First-principles data

At the hybrid DFT (HSE06) level, interstitial H near the HfO2/GaN(0001) interface (N-face (000-1) GaN/amorphous HfO2 interface 2, 4.6 Å on the a-HfO2 side, bonded to 1 O in charge state +1, to 3 Hf in charge state -1) (remark: one site in one model; shallow levels aren't counted) shows a stable defect charge at EF − EV = 0, with EV that of GaN of 1 e and a q (EF at GaN CBM) of -1 e.
According to DFT (r2SCAN), polar orthorhombic (Pca21) Hf0.5Zr0.5O2 with Gd on 12.5% of the cation sites and compensating vacancies on 3.12% of the O sites (clamped to the polar phase's (001) plane at -2% biaxial strain, in its own lowest orientation, one quasi-random Hf14Zr14Gd4O62 cell) (remark: not checked against measurements) has a shortest cell edge in the pseudocubic setting of 4.996 Å, a length of the middle pseudocubic axis of 5.179 Å and a largest of the three pseudocubic cell lengths of 5.324 Å.